DFT results

DFT-r2SCAN predicts that Ba4BiSb3O10 (P1) has an E_f of -2.20 eV atom⁻¹.
r2SCAN+D3(BJ)-ATM gives LaBiInS4Cl (Cm) (remark: doubtful: it includes the strain energy of another functional's geometry) an E_f of -1.43 eV atom⁻¹.
DFT-r2SCAN gives Zn2GeSiSb4 (I-42m) an E_f of -0.01 eV atom⁻¹.
PET-OMAD-S+D3(BJ) (machine-learned potential) predicts that wurtz-kesterite Ag2ZnSiS4 has an E_f of -0.56 eV atom⁻¹.